Simulation summary

RPBE run on pseudomorphic Ta/Mo(110) (remark: the same calculation in r2SCAN+rVV10 missed its lab check on wetting) finished: formation energy per atom of monolayer 1 relative to the unstrained bulk metal (negative = wetting) = -0.21 eV, formation energy per atom of monolayer 2 relative to the unstrained bulk metal = -0.02 eV, formation energy per atom of monolayer 3 relative to the unstrained bulk metal = 0.09 eV, first-monolayer wetting energy per unit area relative to the bulk metal (negative = wetting) = -0.47 J m-2, Eb(1 ML) = (E_slab + N E_atom − EML/slab)/N = 7.68 eV, subsurface burial energy of the first monolayer, per atom (negative if burial is favored) = -0.03 eV